Computed values

crystal & case & functional & remark & net number of Si atoms deposited per unit area per cycle at 100 °C [atoms/nm²] & net number of Ti atoms deposited per unit area per cycle at 100 °C [atoms/nm²] \\
\hline
Ti(C₆H₆)₂/SiCl₄/H₂ thermal ALD process for TiSi₂ on Si-terminated C54 TiSi₂(111) & doses: 10 Pa for 2 s then 100 Pa for 10 s then 100 Pa for 10 s, with 5 s purges & a mean-field microkinetic model on r2SCAN+rVV10//rev-vdW-DF2 (worse than guessing on published processes) & this model missed its lab check; the model has no sink for the precursor's carbon, so any that stays limits growth; saturation is unsure, as dense layers rebuild the surface; no growth of TiSi2; that may be false, as this functional puts deposition too far uphill; the lack of growth may be false, as a ligand can't leave in the model & 0.00 & 0.00 \\